Computed values

a pair of neutral Sc and Rh atoms in vacuum (ΔE = E_pair − ΣE_atom, lowest electronic state identified) was studied in scalar-relativistic CCSD(T) (remark: not checked against measurements), where its interaction potential at an internuclear distance of 0.7 Å equals 530.8 eV, its interaction potential at an internuclear distance of 0.8 Å equals 301.0 eV, its interaction potential at an internuclear distance of 0.9 Å equals 175.1 eV, its interaction potential at an internuclear distance of 1 Å equals 103.9 eV, its interaction potential at an internuclear distance of 1.1 Å equals 61.64 eV and its interaction potential at an internuclear distance of 1.2 Å equals 35.48 eV. Within scalar-relativistic MP2, a pair of neutral Al and Sr atoms in vacuum (ΔE = E_pair − ΣE_atom, lowest electronic state identified) (remark: not checked against measurements) is found to have an interaction potential at an internuclear distance of 2 Å of 4.344 eV, an interaction potential at an internuclear distance of 2.2 Å of 2.322 eV, an interaction potential at an internuclear distance of 2.4 Å of 1.116 eV, an interaction potential at an internuclear distance of 2.6 Å of 0.457 eV and an interaction potential at an internuclear distance of 2.8 Å of 0.183 eV. Within scalar-relativistic ωB97M-V, a pair of neutral Co and In atoms in vacuum (ΔE = E_pair − ΣE_atom, lowest electronic state identified) (remark: not checked against measurements) is found to have an interaction potential at an internuclear distance of 0.3 Å of 8351.8 eV, an interaction potential at an internuclear distance of 0.35 Å of 5626.8 eV, an interaction potential at an internuclear distance of 0.4 Å of 3918.0 eV, an interaction potential at an internuclear distance of 0.45 Å of 2827.2 eV, an interaction potential at an internuclear distance of 0.5 Å of 2053.6 eV and an interaction potential at an internuclear distance of 0.6 Å of 1081.9 eV. Within scalar-relativistic MP2, a pair of neutral Nb and La atoms in vacuum (ΔE = E_pair − ΣE_atom, lowest electronic state identified) (remark: not checked against measurements) is found to have an interaction potential at an internuclear distance of 1.4 Å of 44.37 eV and an interaction potential at an internuclear distance of 1.5 Å of 26.49 eV.